First-principles data

When CGaRu3 (No. 221) is calculated with optB86b-vdW, the incompressibility is 263 GPa.
When InSSbTe2 (No. 160) (using the BiSbSTe2 cell parameters) is calculated with PBE+D3(BJ) (remark: without LO-TO splitting), the top zone-centre optical mode is 190 1/cm.
We ran GGA-PBEsol on NiSi (Pmmn) and found that its lowest zone-center optical phonon frequency (negative if imaginary) is 180.8 1/cm.
When F4MoN2Ti (No. 38) is calculated with PBE+D3(BJ), the volume is 15.0 A^3/atom.